First-principles data

| Crystal | Theory | Remark | Result |
|---|---|---|---|
| Al0.75Ga0.25P/Al0.4375Ga0.5625P on GaP(001) | HSE06 + SOC | - | conduction-band edge of Al0.4375Ga0.5625P above that of Al0.75Ga0.25P 0.193 eV; valence-band edge of Al0.75Ga0.25P above that of Al0.4375Ga0.5625P -0.183 eV; computed band gap Eg of Al0.75Ga0.25P 2.206 eV; computed band gap Eg of Al0.4375Ga0.5625P 2.216 eV |
| CdZnO (Cd fraction 0.25)/ZnO, (0001) orientation, at the in-plane lattice constant of In0.25Ga0.75N | HSE06 + SOC | - | conduction-band edge of ZnO above that of Cd0.25Zn0.75O 0.488 eV; computed band gap Eg of Cd0.25Zn0.75O 1.885 eV; computed band gap Eg of ZnO 2.478 eV |
| Y0.5Bi0.5GaO3/SrSnO3 on PbTiO3(001) | a dielectric-dependent hybrid + SOC | this method failed a lab check: barrier for electrons | conduction-band edge of SrSnO3 above that of Y0.5Bi0.5GaO3 -1.266 eV |
| InGaP (In fraction 0.5625)/GaAsP (P fraction 0.5625), (001) orientation, at the in-plane lattice constant of GaAs | HSE06 + SOC | - | conduction-band edge of GaAs0.4375P0.5625 above that of In0.5625Ga0.4375P 0.145 eV; valence-band edge of In0.5625Ga0.4375P above that of GaAs0.4375P0.5625 -0.269 eV; computed band gap Eg of In0.5625Ga0.4375P 1.835 eV; computed band gap Eg of GaAs0.4375P0.5625 1.711 eV |
| GaAsP (P fraction 0.625)/GaAs, (001) orientation, at the in-plane lattice constant of GaAs | HSE06 + SOC | - | conduction-band edge of GaAs above that of GaAs0.375P0.625 -0.216 eV; valence-band edge of GaAs0.375P0.625 above that of GaAs -0.161 eV; computed band gap Eg of GaAs0.375P0.625 1.682 eV; computed band gap Eg of GaAs 1.304 eV |
| AlSb/AlGaSb (Al fraction 0.5), (001) orientation, at the in-plane lattice constant of Al0.5Ga0.5Sb | HSE06 + SOC | - | conduction-band edge of Al0.5Ga0.5Sb above that of AlSb -0.085 eV; valence-band edge of AlSb above that of Al0.5Ga0.5Sb -0.226 eV; computed band gap Eg of AlSb 1.500 eV; computed band gap Eg of Al0.5Ga0.5Sb 1.190 eV |
| InAs/In0.25Al0.25Ga0.5Sb, (001) orientation, at the in-plane lattice constant of Al0.625Ga0.375Sb | HSE06 + SOC | - | conduction-band edge of In0.25Al0.25Ga0.5Sb above that of InAs 1.058 eV; valence-band edge of InAs above that of In0.25Al0.25Ga0.5Sb -0.498 eV; computed band gap Eg of InAs 0.209 eV; computed band gap Eg of In0.25Al0.25Ga0.5Sb 0.770 eV |
| CaZr0.25Sn0.75O3/SrTiO3, (001) orientation, at the in-plane lattice constant of SrTiO3 | a dielectric-dependent hybrid + SOC | this method failed a lab check: barrier for electrons | conduction-band edge of SrTiO3 above that of CaZr0.25Sn0.75O3 -1.528 eV |
| AlAs/In0.125Al0.875As0.9375Sb0.0625, (001) orientation, at the in-plane lattice constant of GaAs | HSE06 + SOC | - | conduction-band edge of In0.125Al0.875As0.9375Sb0.0625 above that of AlAs 0.013 eV; valence-band edge of AlAs above that of In0.125Al0.875As0.9375Sb0.0625 -0.281 eV; computed band gap Eg of AlAs 1.971 eV; computed band gap Eg of In0.125Al0.875As0.9375Sb0.0625 1.703 eV |
| InGaP (In fraction 0.25)/InGaAs (In fraction 0.125), (001) orientation, at the in-plane lattice constant of In0.1875Al0.8125P | HSE06 + SOC | - | conduction-band edge of In0.125Ga0.875As above that of In0.25Ga0.75P -0.381 eV; valence-band edge of In0.25Ga0.75P above that of In0.125Ga0.875As -0.632 eV; computed band gap Eg of In0.25Ga0.75P 2.180 eV; computed band gap Eg of In0.125Ga0.875As 1.167 eV |
| InAsP (P fraction 0.8125)/InAlP (In fraction 0.9375), (110) orientation, at the in-plane lattice constant of InP | HSE06 + SOC | - | conduction-band edge of In0.9375Al0.0625P above that of InAs0.1875P0.8125 0.123 eV; valence-band edge of InAs0.1875P0.8125 above that of In0.9375Al0.0625P 0.164 eV; computed band gap Eg of InAs0.1875P0.8125 1.180 eV; computed band gap Eg of In0.9375Al0.0625P 1.468 eV |
| AlAs0.4375Sb0.5625/AlAs0.5625Sb0.4375 on InAs0.1875P0.8125(001) | HSE06 + SOC | - | conduction-band edge of AlAs0.5625Sb0.4375 above that of AlAs0.4375Sb0.5625 -0.102 eV; valence-band edge of AlAs0.4375Sb0.5625 above that of AlAs0.5625Sb0.4375 0.092 eV; computed band gap Eg of AlAs0.4375Sb0.5625 1.516 eV; computed band gap Eg of AlAs0.5625Sb0.4375 1.506 eV |
| ZnCdSe (Zn fraction 0.875)/Ge, (110) orientation, at the in-plane lattice constant of GaAs | HSE06 + SOC | this method failed a lab check: barrier for electrons | conduction-band edge of Ge above that of Zn0.875Cd0.125Se 0.031 eV |
| AlGaAs (Al fraction 0.625)/In0.5Ga0.5As0.125P0.875, (001) orientation, at the in-plane lattice constant of GaAs | HSE06 + SOC | - | conduction-band edge of In0.5Ga0.5As0.125P0.875 above that of Al0.625Ga0.375As -0.233 eV; valence-band edge of Al0.625Ga0.375As above that of In0.5Ga0.5As0.125P0.875 0.061 eV; computed band gap Eg of Al0.625Ga0.375As 1.955 eV; computed band gap Eg of In0.5Ga0.5As0.125P0.875 1.783 eV |
| GaAs/GaAs0.6875Sb0.3125 on GaAs(001) | HSE06 + SOC | - | conduction-band edge of GaAs0.6875Sb0.3125 above that of GaAs 0.078 eV; valence-band edge of GaAs above that of GaAs0.6875Sb0.3125 -0.474 eV; computed band gap Eg of GaAs 1.304 eV; computed band gap Eg of GaAs0.6875Sb0.3125 0.909 eV |
| LaScO3/SrZrO3 on LaScO3(001) | a dielectric-dependent hybrid + SOC | this method failed a lab check: barrier for electrons | conduction-band edge of SrZrO3 above that of LaScO3 -0.803 eV |
| Ba0.5Pb0.5TiO3/LaAl0.25Sc0.75O3 on LaAl0.25Sc0.75O3(001) | a dielectric-dependent hybrid + SOC | this method failed a lab check: barrier for electrons | conduction-band edge of LaAl0.25Sc0.75O3 above that of Ba0.5Pb0.5TiO3 2.867 eV |
| InGaSb (In fraction 0.4375)/In0.125Al0.75Ga0.125Sb, (001) orientation, at the in-plane lattice constant of In0.375Ga0.625Sb | HSE06 + SOC | - | conduction-band edge of In0.125Al0.75Ga0.125Sb above that of In0.4375Ga0.5625Sb 0.740 eV; valence-band edge of In0.4375Ga0.5625Sb above that of In0.125Al0.75Ga0.125Sb 0.322 eV; computed band gap Eg of In0.4375Ga0.5625Sb 0.251 eV; computed band gap Eg of In0.125Al0.75Ga0.125Sb 1.313 eV |
| In0.0625Al0.625Ga0.3125As0.875Sb0.125/In0.1875Al0.8125As0.5625Sb0.4375, (001) orientation, at the in-plane lattice constant of InP | HSE06 + SOC | - | conduction-band edge of In0.1875Al0.8125As0.5625Sb0.4375 above that of In0.0625Al0.625Ga0.3125As0.875Sb0.125 0.182 eV; valence-band edge of In0.0625Al0.625Ga0.3125As0.875Sb0.125 above that of In0.1875Al0.8125As0.5625Sb0.4375 -0.118 eV; computed band gap Eg of In0.0625Al0.625Ga0.3125As0.875Sb0.125 1.486 eV; computed band gap Eg of In0.1875Al0.8125As0.5625Sb0.4375 1.549 eV |
| InP/AlAsSb (Sb fraction 0.4375), (001) orientation, at the in-plane lattice constant of InP | HSE06 + SOC | - | conduction-band edge of AlAs0.5625Sb0.4375 above that of InP 0.549 eV; valence-band edge of InP above that of AlAs0.5625Sb0.4375 -0.381 eV; computed band gap Eg of InP 1.384 eV; computed band gap Eg of AlAs0.5625Sb0.4375 1.553 eV |
| AlAs0.375Sb0.625/GaSb on GaSb(001) | HSE06 + SOC | - | conduction-band edge of GaSb above that of AlAs0.375Sb0.625 -0.179 eV; valence-band edge of AlAs0.375Sb0.625 above that of GaSb -0.558 eV; computed band gap Eg of AlAs0.375Sb0.625 1.326 eV; computed band gap Eg of GaSb 0.589 eV |
| SrZrO3/Sr0.5Pb0.5HfO3, (001) orientation, at the in-plane lattice constant of Sr0.5Pb0.5HfO3 | a dielectric-dependent hybrid + SOC | this method failed a lab check: barrier for electrons | conduction-band edge of Sr0.5Pb0.5HfO3 above that of SrZrO3 -0.422 eV |
| GaAs0.6875Sb0.3125/GaAs0.375Sb0.625 on InP(110) | HSE06 + SOC | - | conduction-band edge of GaAs0.375Sb0.625 above that of GaAs0.6875Sb0.3125 0.299 eV; valence-band edge of GaAs0.6875Sb0.3125 above that of GaAs0.375Sb0.625 -0.204 eV; computed band gap Eg of GaAs0.6875Sb0.3125 0.549 eV; computed band gap Eg of GaAs0.375Sb0.625 0.645 eV |
| Al0.25Ga0.75As/In0.5Ga0.5P on GaAs(001) | HSE06 + SOC | - | conduction-band edge of In0.5Ga0.5P above that of Al0.25Ga0.75As -0.013 eV; valence-band edge of Al0.25Ga0.75As above that of In0.5Ga0.5P 0.329 eV; computed band gap Eg of Al0.25Ga0.75As 1.623 eV; computed band gap Eg of In0.5Ga0.5P 1.940 eV |
| Al0.8125Ga0.1875As0.75Sb0.25/Al0.6875Ga0.3125As0.625Sb0.375, (001) orientation, at the in-plane lattice constant of InP | HSE06 + SOC | - | conduction-band edge of Al0.6875Ga0.3125As0.625Sb0.375 above that of Al0.8125Ga0.1875As0.75Sb0.25 0.169 eV; valence-band edge of Al0.8125Ga0.1875As0.75Sb0.25 above that of Al0.6875Ga0.3125As0.625Sb0.375 -0.136 eV; computed band gap Eg of Al0.8125Ga0.1875As0.75Sb0.25 1.489 eV; computed band gap Eg of Al0.6875Ga0.3125As0.625Sb0.375 1.522 eV |
| AlAsP (P fraction 0.125)/In0.125Al0.3125Ga0.5625As0.6875P0.3125, (001) orientation, at the in-plane lattice constant of GaAs | HSE06 + SOC | - | conduction-band edge of In0.125Al0.3125Ga0.5625As0.6875P0.3125 above that of AlAs0.875P0.125 0.262 eV; valence-band edge of AlAs0.875P0.125 above that of In0.125Al0.3125Ga0.5625As0.6875P0.3125 -0.323 eV; computed band gap Eg of AlAs0.875P0.125 1.974 eV; computed band gap Eg of In0.125Al0.3125Ga0.5625As0.6875P0.3125 1.912 eV |
| SrZrO3/PbZrO3, (001) orientation, at the in-plane lattice constant of LaInO3 | a dielectric-dependent hybrid + SOC | this method failed a lab check: barrier for electrons | conduction-band edge of PbZrO3 above that of SrZrO3 -1.083 eV |
| SiSn (Sn fraction 0.0625)/SiGe (Ge fraction 0.21875), (110) orientation, at the in-plane lattice constant of Si0.75Ge0.25 | HSE06 + SOC | - | conduction-band edge of Si0.78125Ge0.21875 above that of Si0.9375Sn0.0625 0.100 eV; valence-band edge of Si0.9375Sn0.0625 above that of Si0.78125Ge0.21875 0.018 eV; computed band gap Eg of Si0.9375Sn0.0625 0.932 eV; computed band gap Eg of Si0.78125Ge0.21875 1.049 eV |
| BiScO3/YLuO3, (001) orientation, at the in-plane lattice constant of KTaO3 | a dielectric-dependent hybrid + SOC | this method failed a lab check: barrier for electrons | conduction-band edge of YLuO3 above that of BiScO3 2.423 eV |
| In0.5Al0.0625Ga0.4375As0.75P0.25/In0.3125Al0.125Ga0.5625As0.9375P0.0625, (001) orientation, at the in-plane lattice constant of InP | HSE06 + SOC | - | conduction-band edge of In0.3125Al0.125Ga0.5625As0.9375P0.0625 above that of In0.5Al0.0625Ga0.4375As0.75P0.25 0.016 eV; valence-band edge of In0.5Al0.0625Ga0.4375As0.75P0.25 above that of In0.3125Al0.125Ga0.5625As0.9375P0.0625 -0.088 eV; computed band gap Eg of In0.5Al0.0625Ga0.4375As0.75P0.25 0.917 eV; computed band gap Eg of In0.3125Al0.125Ga0.5625As0.9375P0.0625 0.845 eV |
| AlGaAs (Al fraction 0.375)/In0.375Al0.625As0.125P0.875, (001) orientation, at the in-plane lattice constant of GaAs | HSE06 + SOC | - | conduction-band edge of In0.375Al0.625As0.125P0.875 above that of Al0.375Ga0.625As -0.224 eV; valence-band edge of Al0.375Ga0.625As above that of In0.375Al0.625As0.125P0.875 0.526 eV; computed band gap Eg of Al0.375Ga0.625As 1.812 eV; computed band gap Eg of In0.375Al0.625As0.125P0.875 2.114 eV |
| GaAs/In0.1875Ga0.8125As0.1875P0.8125 on GaAs(001) | HSE06 + SOC | - | conduction-band edge of In0.1875Ga0.8125As0.1875P0.8125 above that of GaAs 0.274 eV; valence-band edge of GaAs above that of In0.1875Ga0.8125As0.1875P0.8125 0.288 eV; computed band gap Eg of GaAs 1.304 eV; computed band gap Eg of In0.1875Ga0.8125As0.1875P0.8125 1.866 eV |